DFT results

Crystal	Case	Method	Remark	C_Q(¹⁷O) [MHz]	EFG asymmetry parameter η
low-density a-InGaZnO4 (ρ = 5.24 g/cm³)	O atom (bonded to 3 In and 1 Zn; 3.34 Å from the defect) at interstitial H (charge +1; as a hydroxyl; nearest metals Zn at 2.4 Å, In at 2.5 Å, In at 2.7 Å, In at 2.7 Å and Zn at 3.6 Å)	DFT (r2SCAN)	such values missed their lab check; a learned potential made the glass	-3.51	0.85